Compound & Space group & System & Theory & Remark & Result \\
\hline
ordered BiSeCl0.5I0.5 & No. 156 & - & LDA (VWN) & - & calculated widest gap near the Fermi level 0.932 eV; calculated gap between filled and empty levels 0.932 eV \\
L21 NbRu2Al & - & - & vdW-DF & - & density of states within about 0.4 eV of the Fermi level 0.125 states/eV per atom \\
SrCaMgP2 & - & (110) film, about 8 Å thick (on the ordered crystal's own axes), with Cd for the outermost Ca & r²SCAN & - & electron affinity 2.8 eV \\
Sr2Zn6In & No. 164 & - & r2SCAN+SOC & - & calculated band gap 0.0 eV \\
ordered Si0.5Ge0.5C & No. 8 & - & HSE06 & - & density 4.689 g/cm³; mean distance to the nearest neighbour 1.904 Å; lattice constant a 21.32 Å; lattice constant b 3.146 Å; lattice constant c 5.448 Å; β of the conventional cell 104.8 ° \\
Sc2Co2Si & No. 12 & neutral Si-site vacancy, 35-atom cell & N12 & - & density of states within about 0.4 eV of the Fermi level 0.985 states/eV per atom \\
LaRhNiSnAs & No. 129 & (100) slab, 8.6 Å film & r²SCAN & - & surface energy 1.0 J/m² \\
NaBTiO4 & No. 82 & - & PBEsol+DMFT & - & largest lasting moment of a d shell in the paramagnet 0.000 μB; largest instantaneous moment of a d shell 1.217 μB \\
LaNi2In & No. 194 & (10-10) slab, 11.5 Å film & HSE06 & - & density of states within about 0.2 eV of the Fermi level 0.635 states/eV per atom \\
LaFeF6 & No. 225 & (001) slab, 12.8 Å film & PBEsol & - & net moment 0.6 μB per atom \\
TiNb2N3 & No. 187 & (11-20) slab, 8.7 Å film & r²SCAN & - & density of states within about 0.2 eV of the Fermi level 0.540 states/eV per atom \\
Ti2ZrMoC4 & No. 160 & neutral C-site vacancy (next to 3 Mo and 3 Ti), 32-atom cell & BLYP & doubtful: the average over energy may be far from the value at the Fermi level itself, and can even change the other way & density of states within about 0.4 eV of the Fermi level 0.301 states/eV per atom \\
Ca2LaRh & No. 63 & - & OFR2 & - & density of states within about 0.4 eV of the Fermi level 0.763 states/eV per atom \\
Cd4Se3Te & R3m & (11-20) surface, 4.4 Å film & HISS & - & ionization potential 6.5 eV \\
TiTaSi & P31m & As substituting for Si (6-fold site), 1 in 9 & HSEsol & doubtful: the average over energy may be far from the value at the Fermi level itself, and can even change the other way & density of states within about 0.4 eV of the Fermi level 0.613 states/eV per atom \\
Ti4AuInC2 & No. 187 & (11-20) slab, 4.6 Å film & r²SCAN & - & work function 3.8 eV \\